First-principles data

compound & system & theory & remark & overall reaction energy per atom removed [eV] \\
\hline
fluorinated monoclinic ZrO2(-111), with 18.0 F per nm² & reaction Zr* + 4 F* + 4 Ga(NMe2)3(g) → Zr vacancy + Zr(NMe2)4(g) + 4 GaF(NMe2)2(g) at a top Zr atom (originally bonded to 6 F; already out on the surface, 6.4 Å from its lattice site), in a rebuilt form of the surface, 1.33 nm² cell & HSE06-D3(BJ)//r²SCAN+rVV10 & r2SCAN+rVV10 missed its lab check on which materials etch; the surface has many rebuilt forms, and lower ones may exist; the surface is metastable, as it has a lower form & 4.36 \\
β-ZrF4(100) with one ZrF4 adunit & reaction Zr* + 4 F* + 2 PEt3(g) → ZrF4(PEt3)2(g) at the added Zr atom (originally bonded to 6 F), 1.54 nm² supercell & RPBE//r²SCAN+rVV10 & not checked against measurements & -0.81 \\